PBEsol run on rhombohedral RuNiF₆ in No. 148 finished: net magnetization = 0.50 Bohr magnetons per atom
PBEsol+SOC run on HfPdMn in I4mm (remark: not the ground state) finished: net magnetization = 1.11 Bohr magnetons per atom
HSE06 run on tetragonal Sr₂RuZrO₆ in No. 123 finished: net magnetization = 0.21 Bohr magnetons per atom
HSE06 run on CuCrO2 in P63/mmc finished: net magnetization = 0.75 Bohr magnetons per atom
PBEsol run on orthorhombic MnCoSi in No. 62, -1% axial strain in the [010] direction finished: net magnetization = 1.07 Bohr magnetons per atom
PBEsol run on ZrRuFeAl in F-43m finished: net magnetization = 0.16 Bohr magnetons per atom
r2SCAN+SOC run on tetragonal FePt₂Ni in No. 123, under biaxial strain of +1.5% in the (001) plane, other dimensions fixed finished: net magnetization = 1.28 Bohr magnetons per atom
PBEsol run on orthorhombic IrCo₃ in No. 44, (001) plane strained biaxially by +1.6% finished: net magnetization = 1.29 Bohr magnetons per atom
r²SCAN run on L21 ZrCo₂Al finished: net magnetization = 0.25 Bohr magnetons per atom; vs lab value: saturation moment per atom 0.152 μB (L2_1)
r²SCAN run on orthorhombic FePd₂Se₂ in No. 72, -1.6% axial strain in the [010] direction finished: net magnetization = 0.48 Bohr magnetons per atom
N12 run on monoclinic NpSi₂ (neptunium disilicide) in No. 15, under biaxial strain of +3% in the (010) plane, other dimensions fixed finished: net magnetization = 0.00 Bohr magnetons per atom
PBEsol run on Rh5Co in P-3m1, -0.5% biaxial strain in the (0001) plane finished: net magnetization = 0.31 Bohr magnetons per atom